First-principles data

| Formula | Space group | Theory | Calculated least direct gap by G0W0 with spin-orbit coupling [eV] | Calculated excess of the least direct gap over the band gap by G0W0 with spin-orbit coupling [eV] |
|---|---|---|---|---|
| Tl2SnF4 | Fmm2 | G0W0 from r2SCAN (with r2SCAN's spin-orbit coupling added) | 3.90 | 0.00 |
| BaAl$_{2}$Te$_{4}$ | P4/nbm, No. 125 | G0W0 from r2SCAN (with r2SCAN's spin-orbit coupling added) | 2.64 | 0.00 |